In$_2$Au$_2$Pd$_3$ in R$\bar{3}$m, Co substituting for Au ($\mathrm{Co_{Au}}$), 1 out of 8 / r²SCAN / unit-cell edge length a: 4.546 Å / c-axis lattice parameter: 20.22 Å / average of the 11 shortest interatomic distances from the doping site: 2.838 Å / per-atom volume change ΔV/V$_0$: -1.330 %
Pt$_2$YCa in Fm$\bar{3}$m / r²SCAN / N(E) within ~0.2 eV of E$_F$: 0.416 states/eV per atom / average Fermi velocity: 8.491 10⁵ m/s